r2SCAN gives hexagonal WSi2 (+0.8% uniaxial strain along [11-20]) an energy relative to the unstrained cell of 1.068 meV/atom and a uniaxial stress, positive in tension of 3.184 GPa.

HSEsol+SOC predicts that LiAgO2 (C2/c) has a theoretical band gap of 2.6 eV.

HSE06 predicts that CsRbHfCl4Br2 (I-4m2) has a volume of 34 Å³/atom.

PET-MAD-S 1.6 (machine-learned potential) gives Sn2GeSTe2 (No. 156) a shear modulus (Hill average) of 17.94 GPa, a Young's modulus (Hill average) of 44.28 GPa, an elastic constant C11 of 68.38 GPa, an elastic constant C12 of 17.87 GPa, an elastic constant C13 of 20.74 GPa and an elastic constant C33 of 25.06 GPa.

PBEsol predicts that Ti3CoIr2Al6 (No. 65) (remark: doubtful: it relaxed to a cell whose proportions differ from the given one's by over 8%) has an energy of formation of -0.6 eV/atom.

HSE06 predicts that HfRuFe4 (No. 216) has a bulk modulus of 169 GPa.

PBEsol gives Ti2Nb2VN5 (No. 156) a volume of 10 Å³/atom.

HSE06 predicts that Ga3Al2P3Sb2 (No. 44) (-2% biaxial strain in the (001) plane) has a theoretical band gap of 0.8 eV.